First-principles data

With r²SCAN, we obtain for a v_{Ge}[0] center (next to 1 S and 2 Se) in Ge3SSe3Sn [Pm, no. 6] (32 atoms per supercell, pure elements as reference) (remark: doubtful: it includes the strain energy of another functional's geometry) a formation enthalpy of 1.28 eV. Calculations on a Ga_{Se}[0] center in a sheet of GaSe (32-site supercell) with r²SCAN (remark: doubtful) yield a conduction band minimum below the vacuum level of 4.43 eV. With r²SCAN, we obtain for cattierite (CoS2) a computed electronic band gap of 0.00 eV. When CoS2 (Pa-3) is measured, the band gap is 0 eV (a metal, no gap). Calculations on Al12NbTa2W [Pmmm, no. 47] with GGA-PBEsol yield a unit-cell parameter a of 3.829 Å, a cell parameter along the b axis of 7.616 Å and a c-axis lattice parameter of 8.452 Å. Calculations on a H_{i}[0] center in ReO3-type O3W (32-site supercell) with GGA-PBEsol yield a computed electronic gap between occupied and empty levels of 0.017 eV. With r²SCAN, we obtain for MoRu [P-6m2, no. 187] a computed electronic band gap of 0.00 eV. When Mo0.5Ru0.5 (alloy) is measured, the band gap is 0 eV (a metal, no gap). Calculations on a Sb_{Mg}[0] center (next to 2 Ag and 10 Mg) in AgMg14Sb [P-6m2, no. 187] (32-site supercell) with DFT-LDA yield a density of electronic states g(E) within roughly 0.4 eV on either side of the Fermi level of 0.358 states/eV per atom. Calculations on the (111) face of delta′-Al3Li (d_slab = 11.6 Å) with PBE+D2 yield a work function Φ of 4.00 eV.